Task: estimate the DFT-r2SCAN result for RuCa₃O₅ (P1̄).
Answer: formation enthalpy -2.53 eV atom⁻¹

Task: estimate the r²SCAN+rVV10 result for Bi₅Ga₃ (Pmna).
Answer: formation enthalpy 0.01 eV atom⁻¹

Task: estimate the DFT-r2SCAN result for CuYBaO₃ (Pnma).
Answer: formation enthalpy -2.64 eV atom⁻¹

Task: estimate the r²SCAN+rVV10 result for Al2HfS5 (R3m).
Answer: formation enthalpy -1.44 eV atom⁻¹

Task: estimate the DFT-r2SCAN result for ordered ZnSn₀.₅Ge₀.₅P₂ (I4̄).
Answer: formation enthalpy -0.28 eV atom⁻¹

Task: estimate the DFT-r2SCAN result for Ru4C (R-3m).
Answer: formation enthalpy 0.09 eV atom⁻¹

Q: What does r²SCAN+U+rVV10 give for ZrIn₂Co₂TeO₁₀ (P2₁/c)?
A: The formation enthalpy is -1.91 eV atom⁻¹.

Task: estimate the r²SCAN+rVV10 result for Hf₂AgSe₄ (P2/m).
Answer: formation enthalpy -1.29 eV atom⁻¹

Q: What does DFT-r2SCAN give for Fe₁₂Ti₁₂N₅ (F4̄3m)?
A: The formation enthalpy is -0.77 eV atom⁻¹.

Q: What does r²SCAN+U give for FeSrSi₂O₆ (I4/m)?
A: The formation enthalpy is -2.88 eV atom⁻¹.

Task: estimate the DFT-r2SCAN result for Mo₄CP₂ (Pbam).
Answer: formation enthalpy -0.36 eV atom⁻¹

Task: estimate the DFT-r2SCAN result for Be₇Si₂O₁₁ (P2₁).
Answer: formation enthalpy -2.93 eV atom⁻¹

Task: estimate the DFT-r2SCAN result for LiCa3IrO6 (R-3c).
Answer: formation enthalpy -2.40 eV atom⁻¹

Q: What does r²SCAN+U give for PtNiDyO₄ (P1̄)?
A: The formation enthalpy is -2.01 eV atom⁻¹.

Task: estimate the DFT-r2SCAN result for Y2Mg2O5 (Pnnm).
Answer: formation enthalpy -3.37 eV atom⁻¹

Q: What does DFT-r2SCAN give for HoNiPb5 (I4/mcm)?
A: The formation enthalpy is -0.11 eV atom⁻¹.

Q: What does r²SCAN+rVV10 give for AlN₂O₆F (Cmcm)?
A: The formation enthalpy is -1.24 eV atom⁻¹.

Q: What does HSEsol give for K2ZnSb2Te5 (P21/m)?
A: The formation enthalpy is -0.55 eV atom⁻¹.

Task: estimate the DFT-r2SCAN result for ZrLuO₃F (R3̄m).
Answer: formation enthalpy -3.90 eV atom⁻¹

Task: estimate the r²SCAN+rVV10 result for Cr2GeTe3 (P63/mmc).
Answer: formation enthalpy -0.23 eV atom⁻¹

Task: estimate the DFT-PBEsol result for Sn₂MoTi₅ (P4̄m2).
Answer: formation enthalpy -0.30 eV atom⁻¹

Q: What does r²SCAN+rVV10 give for IrTiAs (Pnma)?
A: The formation enthalpy is -0.80 eV atom⁻¹.

Q: What does DFT-r2SCAN give for SnIn₂Pd₂Co₄Sc₃ (Immm)?
A: The formation enthalpy is -0.48 eV atom⁻¹.

Q: What does DFT-r2SCAN give for YMn2AlGe (I4mm)?
A: The formation enthalpy is -0.48 eV atom⁻¹.

Q: What does r²SCAN+U give for BaNiTiO4 (P1)?
A: The formation enthalpy is -2.75 eV atom⁻¹.

Task: estimate the DFT-r2SCAN result for Sc₇N (P6₃/mmc).
Answer: formation enthalpy -0.52 eV atom⁻¹

Q: What does r²SCAN+rVV10 give for Ga5As4P (P-4m2)?
A: The formation enthalpy is -0.45 eV atom⁻¹.

Q: What does DFT-r2SCAN give for WInO₃ (C2/m)?
A: The formation enthalpy is -1.86 eV atom⁻¹.

Q: What does r²SCAN+rVV10 give for Y₂Br₃ (C2/m)?
A: The formation enthalpy is -1.76 eV atom⁻¹.

Task: estimate the DFT-r2SCAN result for NASICON-type LiTi₂P₃O₁₂.
Answer: formation enthalpy -2.77 eV atom⁻¹

Q: What does r²SCAN+U give for ScMn₂NaO₄ (R3̄m)?
A: The formation enthalpy is -2.55 eV atom⁻¹.

Q: What does DFT-r2SCAN give for CaNF (P4/nmm)?
A: The formation enthalpy is -2.37 eV atom⁻¹.